Simulation summary

With r2SCAN, we obtain for TaVW14 (Cmmm) a colour CIELAB (L*) of 79, a colour CIELAB (a*) of 1, a colour CIELAB (b*) of 3 and a colour CIELAB (C*) of 3.
With r2SCAN+rVV10, we obtain for Te$_{6}$V$_{2}$W (C2/m, No. 12) a volume of 26 Å³ per atom.
Calculations on Co$_{2}$MnNi$_{9}$ (P4/mmm, No. 123) with r2SCAN yield a log moment slope with log volume of 0.48 and a hydrostatic bulk modulus of 206 GPa.
Calculations on C$_{6}$H$_{2}$CdN$_{2}$O$_{4}$ (P2$_{1}$/c, No. 14) with r2SCAN+rVV10 yield a hole mass (along b) of 7.7 m_e, a hole mass (at 18° from a) of 10 m_e and a hole mass (at 18° from the normal to the ab plane) of 23 m_e.
With r2SCAN, we obtain for CaPd3Al (Cm) a states at the Fermi level per eV per atom of its element (Ca 3d) of 0.17, a states at the Fermi level per eV per atom of its element (Pd 4d) of 0.13 and a states at the Fermi level per eV per atom of its element (Al 3p) of 0.38.
Calculations on Br$_{10}$Ce$_{6}$Ir (P$\bar{1}$, No. 2) with r2SCAN+U yield a sizes of spin moments (with spin-orbit coupling, Ce) of 1.04 μB.
Calculations on Cu$_{4}$LaZn (F$\bar{4}$3m, No. 216) with r2SCAN yield a unscreened plasma energy of free electrons of 4.22 eV, a lowest plasmon of 11.97 eV, a plasmonic quality −ε1/ε2 at 633 nm of 0.11, a sunlight absorbed by an opaque piece of 40 %, a daylight through a 10 nm film of 19 % and a mean interband ε2 from 800 to 2500 nm of 33.
Calculations on CNPTi$_{3}$ (P$\bar{3}$m1, No. 164) with r2SCAN yield a unscreened plasma energy of free electrons of 2.57 eV, a least unscreened plasma energy over polarisations of 2.39 eV, a lowest plasmon of 21.82 eV, a plasmonic quality −ε1/ε2 at 633 nm of 0.28, a sunlight absorbed by an opaque piece of 39 % and a daylight through a 10 nm film of 26 %.